Calculated properties

formula; space group; case; method; remark; result
pseudomorphic Mo film on Ru(0001); -; -; RPBE; the same calculation in r2SCAN+rVV10 missed its lab check on wetting; "formation energy per atom of monolayer 1 relative to the unstrained bulk metal (negative = wetting) 0.22 eV; energy per atom to add ML 2, referenced to strain-free bulk metal 0.32 eV; energy per atom to add ML 3, referenced to strain-free bulk metal 0.39 eV; energy per unit area to cover the bare substrate with one monolayer taken from the bulk metal 0.54 J/m²; Eb per atom at 1 ML vs. free atoms (positive = bound) 5.43 eV; energy of the substrate-capped first monolayer relative to the uncapped overlayer, per film atom -0.33 eV"
InGaZnO4 in the amorphous phase; -; O atom (bonded to 1 In, 1 Ga and 1 Zn at 1.80 to 2.13 Å), quenched structure 7, no defects; r2SCAN with semicore states; "such values missed their lab check; a learned potential made the glass"; ¹⁷O quadrupole coupling C_Q (eQV_zz/h) 4.27 MHz
silicon (100)-(2×1) with a single chlorine on each dimer atom; -; "etch step (*Si)SiCl3 + HCl(g) → *SiH + SiCl4(g) (HCl breaking the last Si-Si back bond; once the site has reacted with 2 Cl2; Ge in place of one of the site's Si neighbours), cell area 1.18 nm²"; RPBE//r2SCAN+rVV10; "r2SCAN+rVV10 missed its lab check on barriers; a barrierless path may exist; a higher saddle may lie on the way; a lower path may exist; includes the strain of a crowded layer; other bonds change too; the saddle covers only a later part of the step; the saddle covers only part of the step"; energy barrier of the back reaction from the adsorbed products 3.66 eV
rutile titanium(IV) oxide; P4_2/mnm; Cu replacing Ti, charge -2, spin 1/2, about C2h symmetry, nucleus: O with 2 Ti at 1.85 to 1.94 Å and 1 Cu at 1.97 Å, 1.97 Å from the atom with the most spin, mean of 2 alike; DD-PBE0 on HSE06 geometries; -; "¹⁷O hyperfine coupling (Axx + Ayy + Azz)/3 -40.0 MHz; electron–nuclear dipolar coupling constant T for ¹⁷O (A∥ = A_iso + 2T) -13.2 MHz; ¹⁷O CQ 2.30 MHz; spin density integrated over the atom's Voronoi cell 0.078 electrons"